Simulation summary

[PET-OMat-S (machine-learned potential)] RuCoNiSi6 (P3m1), +1% uniaxial strain along [11-20]: strain energy per atom = 0.395 meV/atom, uniaxial stress (tension positive) = 0.960 GPa
[DFT-PBEsol] AgAs2BaRh (I-4m2): density of states N(E) averaged over approximately E_F ± 0.2 eV = 0.668 states/eV per atom